DFT results

According to r²SCAN, CrPdAl2 (space group P4/mmm) has a size of the Pd NMR quadrupolar coupling C_Q of 13.3 MHz, a Pd NQR frequency ν_NQR (highest line) of 3.98 MHz, a principal component of the electric field gradient at the aluminum site of 0.12 ×10²¹ V/m², a (V_xx − V_yy)/V_zz at the Al site of 0.00, a size of the Al NMR quadrupolar coupling C_Q of 0.431 MHz and an Al NQR frequency ν_NQR (highest line) of 0.129 MHz.

At the r²SCAN level, Gd2Rh5B4 (space group Fmmm) shows a size of the B NMR quadrupolar coupling C_Q of 0.687 MHz and a B NQR frequency ν_NQR (highest line) of 0.374 MHz.

According to r2SCAN+U, V₄TiMnO₁₂ (space group C2, #5) has a size of the Ti NMR quadrupolar coupling C_Q of 13.6 MHz and a Ti NQR frequency ν_NQR (highest line) of 2.87 MHz.

According to r²SCAN, RuKCs₂F₆ (space group Fm3̄m, #225) has a size of the K NMR quadrupolar coupling C_Q of 0.626 MHz, a K NQR frequency ν_NQR (highest line) of 0.313 MHz, a principal component of the electric field gradient at the ruthenium site of -24.0 ×10²¹ V/m², a (V_xx − V_yy)/V_zz at the Ru site of 0.00, a size of the Ru NMR quadrupolar coupling C_Q of 267 MHz and a Ru NQR frequency ν_NQR (highest line) of 80.0 MHz.

According to r²SCAN, KNa2Zn2F7 (space group I4/mmm) has a size of the Na NMR quadrupolar coupling C_Q of 3.22 MHz, a Na NQR frequency ν_NQR (highest line) of 1.61 MHz, a principal component of the electric field gradient at the zinc site of -1.59 ×10²¹ V/m², a (V_xx − V_yy)/V_zz at the Zn site of 0.00, a size of the Zn NMR quadrupolar coupling C_Q of 4.68 MHz and a Zn NQR frequency ν_NQR (highest line) of 1.40 MHz.

According to r²SCAN, Pd₄La₂Ge₃Sb (space group P4̄m2, #115) has a size of the Sb NMR quadrupolar coupling C_Q of 227 MHz and a Sb NQR frequency ν_NQR (highest line) of 68.2 MHz.

At the r²SCAN level, ScGdO₂ (space group R3̄m, #166) shows a size of the Sc NMR quadrupolar coupling C_Q of 78.6 MHz, a Sc NQR frequency ν_NQR (highest line) of 16.8 MHz, a principal component of the electric field gradient at the oxygen site of -1.65 ×10²¹ V/m², a (V_xx − V_yy)/V_zz at the O site of 0.00, a size of the O NMR quadrupolar coupling C_Q of 1.02 MHz and an O NQR frequency ν_NQR (highest line) of 0.307 MHz.

According to r2SCAN+U+rVV10, VTlRb₂I₆ (space group R3̄, #148) has a size of the I NMR quadrupolar coupling C_Q of 549 MHz and an I NQR frequency ν_NQR (highest line) of 163 MHz.

According to r2SCAN+U, Pu₂CuCaO₈ (space group Cmmm, #65) has a size of the Cu NMR quadrupolar coupling C_Q of 94.7 MHz and a Cu NQR frequency ν_NQR (highest line) of 47.6 MHz.

According to r2SCAN+rVV10, Cs₂O₂Br (space group C2/m, #12) has a size of the Br NMR quadrupolar coupling C_Q of 3.89 MHz, a Br NQR frequency ν_NQR (highest line) of 1.97 MHz, a principal component of the electric field gradient at the oxygen site of -24.5 ×10²¹ V/m², a (V_xx − V_yy)/V_zz at the O site of 0.86, a size of the O NMR quadrupolar coupling C_Q of 15.2 MHz and an O NQR frequency ν_NQR (highest line) of 4.11 MHz.

At the r²SCAN level, Pd₂MgAs (space group Cmcm, #63) shows a size of the As NMR quadrupolar coupling C_Q of 46.3 MHz and an As NQR frequency ν_NQR (highest line) of 24.2 MHz.

At the r2SCAN+rVV10 level, AlGaP₂S₈ (space group P222, #16) shows a size of the Al NMR quadrupolar coupling C_Q of 4.42 MHz and an Al NQR frequency ν_NQR (highest line) of 1.29 MHz.